First-principles data

| Crystal | Space group | Case | Theory | Remark | Result |
|---|---|---|---|---|---|
| NiB | Cmcm | Se substituting for B, 1 in 12 | HISS | - | mean density of states in a window of roughly ±0.4 eV centred on EF 0.228 states/eV per atom |
| Sn2Pb3Se4Te | #160 | - | LDA | doubtful: the gap is so narrow that the bands may be inverted | orientationally averaged effective hole mass (harmonic average) 0.178 m_0 |
| AgRb5As2 (11-20) surface | #166 | 8.9 Å film | r2SCAN+rVV10+SOC | - | E_vac − E_CBM 2.42 eV |
| CuTa (101) surface | #129 | 10.4 Å film | HSE03 | doubtful: it includes the strain energy of another functional's geometry | surface energy 2.36 J/m2 |
| Sn3NiRu2Sc3 | - | (10-10)-oriented film, about 13 Å thick (on the ordered crystal's own axes), with Ti for the outermost Sc | GGA-PBEsol | - | mean density of states in a window of roughly ±0.2 eV centred on EF 0.658 states/eV per atom |
| orthorhombic lanthanum tantalate | - | Gd_La, 1 in 4 | r²SCAN | - | theoretical largest energy gap near the Fermi level 3.830 eV; theoretical energy separation between the highest filled and lowest empty states 3.830 eV |
| trinickel silicide | #194 | Al_Ni, 1 in 18 | SOGGA11 | - | mean density of states in a window of roughly ±0.4 eV centred on EF 0.650 states/eV per atom |
| ordered TiFeRhGa0.5Al0.5 | #115 | Ti_Fe^×, 32-atom cell, from the pure elements | LDA | doubtful: it includes the strain energy of another functional's geometry | defect formation energy 1.11 eV |
| Hf5C4N (001) surface | #87 | 9.2 Å film | HSE | - | theoretical energy band gap 0.00 eV |
| Nb2ZrCN2 (10-10) surface | #164 | 8.2 Å film | HSE | doubtful: it includes the strain energy of another functional's geometry | surface energy 2.35 J/m2 |
| Rh2UGe2 (100) surface | #129 | 8.3 Å film | rev-vdW-DF2 | not the ground state | WF 4.48 eV |
| SrB2C2 (100) surface | #140 | 10.8 Å film | HSE | - | surface energy 1.96 J/m2 |